DFT results

According to r2SCAN on r2SCAN+rVV10 geometries, a surface O atom (bonded to H and Si, and to Ga of the adsorbate; donating an H bond to O; 0.1 Å below the adsorbate-free surface's top heavy atom) beside intact adsorbed GaBr3 on low-cristobalite SiO2 (101) facet terminated by single silanols at 4.9/nm² (0.61 nm⁻² coverage) has a Bader effective charge of oxygen in the ground state of -1.48 e and an O Bader charge (core-hole state, incl. hole charge) of -1.06 e.
At the r²SCAN level, Ga_Al–Y_Al in corundum (aluminium oxide) (charge 0, atom: O with 2 Al at 1.83 to 1.85 Å, 1 Ga at 2.04 Å and 1 Y at 2.28 Å, 2.0 Å from the defect) shows a ground-state partial charge on oxygen from Bader analysis of -1.56 e and a Bader charge difference Δq of O (defective minus pristine crystal) of 0.12 e.
At the r²SCAN level, Ga_Zr–V_O in baddeleyite (zirconium oxide) (q = -3, 3-fold coordinated O site, host O–Zr bond lengths 2.05–2.16 Å) shows a Bader atomic charge at a single O site (distance to defect centre: 2.1 Å) of -1.30 e, a Bader atomic charge at a single O site (distance to defect centre: 2.4 Å) of -1.33 e, a Bader atomic charge at a single O site (distance to defect centre: 2.5 Å) of -1.25 e, a Bader atomic charge at a single Zr site (distance to defect centre: 2.7 Å) of 2.49 e, a Bader atomic charge at a single O site (distance to defect centre: 2.8 Å) of -1.30 e and a Bader atomic charge at a single Zr site (distance to defect centre: 2.9 Å) of 2.29 e.
At the r2SCAN on r2SCAN+rVV10 geometries level, a surface O atom (bonded to 2 Hf; accepting an H bond from N; 0.6 Å below the adsorbate-free surface's top heavy atom) beside reacted Zr(NMe2)4 (turned into C8H26N4Zr (with H2 from the slab, on O)) on hydroxylated monoclinic HfO2(001), with 7.6 bridging OH per nm² (coverage 0.95 per nm²) (remark: other products may be lower) shows a Bader effective charge of oxygen in the ground state of -1.30 e and an O Bader charge (core-hole state, incl. hole charge) of -0.78 e.
According to r2SCAN on r2SCAN+rVV10 geometries, an O atom (in AlClHO; bonded to H and Al; accepting an H bond from O) of the adsorbed product of the step O-AlCl2* + H2O → O-AlCl(OH)* + HCl (earlier: AlCl3 monomer binds at O-H and loses Cl as HCl) on hydroxyl-covered hexagonal La2O3(0001) bearing 10.0 OH groups per square nanometer (0.83 nm⁻² coverage) (remark: one of several forms of this termination; the surface is metastable, as it has a lower form; the product may have lower forms) has a Bader effective charge of oxygen in the ground state of -1.47 e.
According to r²SCAN, N_O–Y_Hf in ordered Hf0.5Zr0.5O2 (Pc) (+2 charge state, polar o-phase, Hf and Zr ordered on alternate (001) planes, O site with O–Zr = 2.04–2.16 Å (×2) and O–Hf = 2.13 Å (×1)) has a Bader atomic charge at a single O site (distance to defect centre: 3.6 Å) of -1.35 e, a mean Bader charge on 2 O atoms at 3.8 Å from the defect centre of -1.33 e, a Bader atomic charge at a single O site (distance to defect centre: 4.0 Å) of -1.34 e, a Bader atomic charge at a single O site (distance to defect centre: 4.4 Å) of -1.33 e, a Bader atomic charge at a single O site (distance to defect centre: 4.6 Å) of -1.33 e and a Bader atomic charge at a single Hf site (distance to defect centre: 4.7 Å) of 2.66 e.